Simulation summary

According to r2SCAN on r2SCAN+rVV10 geometries, a surface O atom (bonded to H, and to C of the adsorbate; accepting an H bond from O, donating an H bond to O; 1.0 Å above the adsorbate-free surface's top heavy atom) beside reacted HCHO (turned into CH3O2 (with OH from the slab, on Si)) on SiO2(101) (α-cristobalite, single SiOH: 4.9 nm⁻²) (adsorption density 0.61 nm⁻²) (remark: other products may be lower) has a Bader charge of O (ground state) of -1.22 e and a Bader charge of O (with the core hole, counting its charge) of -0.74 e.
According to r2SCAN meta-GGA, the O_i-Sn_Hf associate in monoclinic hafnium oxide (charge +2, atom: O with 2 O at 1.46 to 1.51 Å and 2 Hf at 2.26 to 2.60 Å, part of the defect) has a Bader charge of O (ground state) of -0.15 e.
At the r2SCAN on r2SCAN+rVV10 geometries level, an O atom (bonded to O of the surface; accepting 2 H bonds from O) of adsorbed atomic O on (0001)-oriented α-Al2O3 with its surface hydroxylated to 15.3 bridging OH per nm² (adsorption density 0.73 nm⁻²) (remark: less sure, as electrons probably drifted into a level that the hole pulls down) shows a Bader charge of O (with the core hole, counting its charge) of -0.24 e and an adsorbate's gain of Bader electrons with the core hole (which overstates the charge transfer) of 0.67.
At the r2SCAN on r2SCAN+rVV10 geometries level, a surface O atom (bonded to H and Ga, and to Zn of the adsorbate; donating an H bond to O; 0.2 Å above the adsorbate-free surface's top heavy atom) beside intact adsorbed ZnMe2 on InGaZnO4 (amorphous, 6.9 surface OH per nm²) (adsorption density 0.86 nm⁻²) (remark: one small patch, and a learned potential made the glass; the surface is metastable, as it has a lower form) shows a Bader charge of O (ground state) of -1.30 e and a Bader charge of O (with the core hole, counting its charge) of -0.81 e.
At the r2SCAN meta-GGA level, a Te_O center in bixbyite indium oxide [Ia-3, #206] (charge state 0) shows a Bader charge of O (mean over 3 atoms 3.2 Å from the defect's centre) of -1.29 e, a Bader charge of O (one atom 3.3 Å from the defect's centre) of -1.28 e, a Bader charge of O (one atom 3.4 Å from the defect's centre) of -1.28 e, a Bader charge of O (one atom 3.5 Å from the defect's centre) of -1.29 e, a Bader charge of In (one atom 3.5 Å from the defect's centre) of 1.93 e and a Bader charge of O (one atom 3.6 Å from the defect's centre) of -1.28 e.
At the r2SCAN on r2SCAN+rVV10 geometries level, a surface O atom (bonded to H and Zr, and to Si of the adsorbate; donating an H bond to Cl; 0.5 Å above the adsorbate-free surface's top heavy atom) beside reacted SiMe3Cl (split into C3H9Si (on O) and Cl (on Zr)) on OH-terminated m-ZrO2(-111) (4.5 bridging OH nm⁻²) (adsorption density 0.75 nm⁻²) (remark: other products may be lower) shows a Bader charge of O (ground state) of -1.50 e and a Bader charge of O (with the core hole, counting its charge) of -0.91 e.